Simulation summary

CH3C(CH2)OH* dissociation to CH3C(CH)OH* + H* at the (0001) surface of ruthenium | rev-vdW-DF2 | r(C···H) of the scissile bond in the transition structure: 1.55 angstrom | magnitude of the TS imaginary frequency with the slab atoms held fixed: 826 cm-1 | q_ads(TS), net Bader charge: -0.39 e | ΔZPE‡ (forward): -0.13 eV